- Co2 Cr1 Ti3 (No. 123): r2SCAN meta-GGA Cr atomic magnetic moment μ(Cr) -1.90 μ_B, Co atomic magnetic moment μ(Co) 1.27 μ_B
- Ba1 Ir1 O6 Pd1 (No. 149): r2SCAN meta-GGA effective mass of conduction electrons within the a–b plane 16 m₀
- Ba2 Ca1 F8 Pb1 (No. 139): r2SCAN shifted to the HSE06 gap long-wavelength refractive index 1.59, high-frequency relative permittivity 2.52, index of refraction at 589 nm 1.60, static electronic birefringence 0.001, 589 nm birefringence 0.000, constringence 58
- Al1 Cu1 Ga1 Mn1 (No. 47): r2SCAN meta-GGA 3d-projected electron count per Mn site in the occupied bands 5.8, DOS-weighted average of E − EF over occupied Mn 3d states -2.64 eV, 3d-projected electron count per Cu site in the occupied bands 9.7, DOS-weighted average of E − EF over occupied Cu 3d states -3.69 eV, 4s-projected electron count per Ga site in the occupied bands 1.1, DOS-weighted average of E − EF over occupied Ga 4s states -7.50 eV